First-principles data

Ti$_4$NiGaN$_2$ (P-6m2), -1.5% uniaxial deformation along [1-100] / DFT (r2SCAN) / density of states within about 0.2 eV of the Fermi energy 0.656 states/eV per atom / ΔE vs. the undeformed cell 2.016 meV per atom / uniaxial normal stress (compression negative) -3.696 GPa
TiCo$_4$Ga$_3$ (Pmmm), constrained to the MnCo$_4$Ga$_3$ lattice / DFT (r2SCAN) / density of states within about 0.2 eV of the Fermi energy 0.435 states/eV per atom / degree of spin polarisation around E$_F$ 25.88 % / highest spin moment of any atom 0.721 μB
YCu4Al2 (I4/mmm), -3.6% biaxial strain in the (001) plane / DFT (PBEsol) / density of states within about 0.2 eV of the Fermi energy 0.377 states/eV per atom / ΔE vs. the undeformed cell 37.88 meV per atom / average in-plane stress (σ$_{xx}$ + σ$_{yy}$)/2 (tensile > 0) -12.22 GPa
Zr$_4$NiPdGe$_2$Si$_2$ (Cm) / hybrid DFT (HSE06) / density of states within about 0.2 eV of the Fermi energy 0.366 states/eV per atom
CaYSe$_2$ (R-3m), +4.5% biaxial strain in (0001), no Poisson relaxation / DFT (PBEsol) / density of states within about 0.2 eV of the Fermi energy 0.427 states/eV per atom / mean carrier speed at the Fermi energy 5.601 10⁵ m/s / ΔE vs. the undeformed cell 40.72 meV per atom / average in-plane stress (σ$_{xx}$ + σ$_{yy}$)/2 (tensile > 0) 5.714 GPa
CoZn$_3$ (I4/mmm) / DFT (r2SCAN) / density of states within about 0.2 eV of the Fermi energy 0.535 states/eV per atom / mean carrier speed at the Fermi energy 3.712 10⁵ m/s
Ta$_2$CSeTe (P3m1) / rev-vdW-DF2 / density of states within about 0.2 eV of the Fermi energy 0.190 states/eV per atom / isotropic shear modulus μ (Hill approximation) 50.57 GPa / VRH-averaged elastic modulus E 120.9 GPa / C11 234.5 GPa / C12 41.58 GPa / C13 18.73 GPa
Rh$_5$Al$_3$ (Cmmm) / HSE12 / density of states within about 0.2 eV of the Fermi energy 0.284 states/eV per atom
CoCu$_2$Al$_3$ (P-3m1) / DFT (r2SCAN) / density of states within about 0.2 eV of the Fermi energy 0.283 states/eV per atom
TiAu$_4$ (I4/m) / hybrid DFT (HSE06) (remark: doubtful: the average over energy may be far from the value at the Fermi level itself, and can even change the other way) / density of states within about 0.2 eV of the Fermi energy 0.337 states/eV per atom
La2Cu6Ga (P-3m1) / DFT (PBEsol) / density of states within about 0.2 eV of the Fermi energy 0.503 states/eV per atom
RhPb$_2$ (Fm-3m) / DFT (PBEsol) / density of states within about 0.2 eV of the Fermi energy 0.504 states/eV per atom / mean carrier speed at the Fermi energy 7.349 10⁵ m/s / isotropic shear modulus μ (Hill approximation) 25.41 GPa / VRH-averaged elastic modulus E 69.56 GPa / C11 135.4 GPa / C12 64.84 GPa
RuPtCoAl$_3$ (P4mm) / WC / density of states within about 0.2 eV of the Fermi energy 0.334 states/eV per atom / degree of spin polarisation around E$_F$ 6.77 % / highest spin moment of any atom 0.337 μB
Cu3Au-type PtCu$_3$, +3% uniaxial deformation along [110] / r2SCAN-L / density of states within about 0.2 eV of the Fermi energy 0.410 states/eV per atom
InBi (P4/nmm), -3.6% biaxial strain in (100), no Poisson relaxation / DFT (LDA) (remark: doubtful) / density of states within about 0.2 eV of the Fermi energy 0.243 states/eV per atom / mean carrier speed at the Fermi energy 6.648 10⁵ m/s
AuInSn (P4mm), under 4 GPa / WC (remark: doubtful: the k-mesh, or the interpolation on it, may be too coarse) / density of states within about 0.2 eV of the Fermi energy 0.462 states/eV per atom